1. Fe2TiO5 (space group Cmcm), +3% biaxial strain in the (100) plane, other dimensions held: CHGNet 0.3.0 (machine-learned potential) energy relative to the unstrained structure 17.03 meV atom⁻¹, average in-plane stress (tensile positive) 7.084 GPa
2. Mo1 O8 Re1 W2, 2D form, -0.75% in-plane biaxial strain: MACE-MPA-0 (machine-learned potential) energy relative to the unstrained structure 1.683 meV atom⁻¹, mean in-plane stress (σ$_{xx}$ + σ$_{yy}$)/2 (negative in compression) -1.338 N/m
3. monoclinic Hf1 Mg1 O7 Si2 (space group C2, No. 5), under uniaxial strain of +3% in the [010] direction: MACE-MPA-0 (machine-learned potential) energy relative to the unstrained structure 5.262 meV atom⁻¹, uniaxial stress (tension positive) 4.777 GPa
4. Ge3Si3N8 (space group C2), -1% biaxial strain in the (010) plane: PET-OMat-S (machine-learned potential) energy relative to the unstrained structure 2.056 meV atom⁻¹, average in-plane stress (tensile positive) -3.120 GPa
5. tetragonal As1 Na6 P1 Se8 (space group P-4, No. 81), -0.75% (001) biaxial strain: DFT (PBEsol) energy relative to the unstrained structure 0.489 meV atom⁻¹, average in-plane stress (tensile positive) -0.320 GPa
6. cubic Al1 C1 Ni3 (space group Pm-3m, No. 221), -0.75% (001) biaxial strain: MACE-MPA-0 (machine-learned potential) energy relative to the unstrained structure 1.413 meV atom⁻¹, average in-plane stress (tensile positive) -2.865 GPa
7. hexagonal ordered Ta$_{0.5}$Nb$_{0.5}$N (space group P-6m2, No. 187), under uniaxial strain of +3% in the [11-20] direction: PET-OMat-S (machine-learned potential) energy relative to the unstrained structure 15.46 meV atom⁻¹, uniaxial stress (tension positive) 14.82 GPa
8. rhombohedral ordered AlP$_{0.5}$As$_{0.5}$ (space group R3m, No. 160), +3% (0001) biaxial strain: RPBE energy relative to the unstrained structure 19.32 meV atom⁻¹, average in-plane stress (tensile positive) 4.358 GPa
9. hexagonal molybdenum phosphide (MoP) (space group P6$_{3}$/mmc, No. 194), under uniaxial strain of -1.5% in the [1-100] direction: DFT (PBEsol) energy relative to the unstrained structure 2.839 meV atom⁻¹, uniaxial stress (tension positive) -4.294 GPa
10. tetragonal Cd1 Li2 Si1 Te4 (space group I-4, No. 82), +6.75% [100]/[001] shear strain: DFT (PBEsol) (remark: doubtful: it includes the strain energy of another functional's geometry) energy relative to the unstrained structure 6.485 meV atom⁻¹
11. rhombohedral ordered Cd$_{0.5}$Zn$_{0.5}$Se$_{0.5}$Te$_{0.5}$ (space group R3m, No. 160), -1.2% (10-10) biaxial strain: DFT-LDA energy relative to the unstrained structure 2.067 meV atom⁻¹, average in-plane stress (tensile positive) -1.038 GPa
12. tetragonal Co1 Hf1 Ni1 Si2 (space group I-4m2, No. 119), +3.6% [001]/[110] shear strain: MACE-MPA-0 (machine-learned potential) energy relative to the unstrained structure 5.337 meV atom⁻¹, shear component of the stress tensor 3.476 GPa
13. LaSb5O12 (space group R-3m), +2.4% biaxial strain in the (0001) plane: DFT (PBEsol) energy relative to the unstrained structure 11.35 meV atom⁻¹, average in-plane stress (tensile positive) 5.247 GPa
14. GdZnTl (space group P63/mmc), +0.8% biaxial strain in the (0001) plane: SevenNet-0 (machine-learned potential) energy relative to the unstrained structure 0.593 meV atom⁻¹, average in-plane stress (tensile positive) 0.493 GPa
15. trigonal Ge1 Se1 Sn2 Te2 (space group P-3m1, No. 164), +0.8% (0001) biaxial strain: PET-OMAD-S (machine-learned potential) energy relative to the unstrained structure 0.525 meV atom⁻¹, average in-plane stress (tensile positive) 0.386 GPa
16. GeSi3 (space group P-4m2), +1% biaxial strain in the (100) plane: GFN1-xTB (tight binding) energy relative to the unstrained structure 2.235 meV atom⁻¹, average in-plane stress (tensile positive) 1.563 GPa